First-principles data

With HISS, we obtain for Ge on Si's site near the interface of SiO2 on Si0.5Ge0.5(001) strained to Si (distance to interface 1 = 3.0 Å, in a-SiO$_{2}$, O coordination number 4) (remark: one site in one model; shallow levels aren't counted) a stable charge across the gap of Si0.5Ge0.5 of 0.00 e.
With HSE06, we obtain for Ge on Si's site near the interface of pseudomorphic Si0.5Ge0.5 on Si(001) (3.4 Å on the Si side of interface 1, site bonded to 4 Si atoms) (remark: one site in one model; shallow levels aren't counted) a stable charge across the gap of Si0.5Ge0.5 of 0.00 e.